DFT results

r²SCAN gives MnFeCo2Ni4 in P4/mmm, no. 123 a DOS within ~0.4 eV of EF of 0.638 states/eV per atom, a spin polarisation of the electronic states near the Fermi level of -54.28 % and a highest spin moment of any atom of 3.561 μ_B.

HSE12s gives Mg5PdIn2 in I4/mmm, no. 139 a calculated energy band gap of 0.00 eV.

HSE gives C(P) in Hg2PCl2 in C2/m, no. 12 (1 out of 6) a calculated width of the largest electronic gap close to EF of 2.476 eV and a calculated E_LUMO − E_HOMO of 0.000 eV.

TM gives the (110) face of Rb2LiAlH6 in Fm-3m, no. 225 (11.3 Å thick) (remark: doubtful: it includes the strain energy of another functional's geometry) an E_surf of 0.47 J m⁻².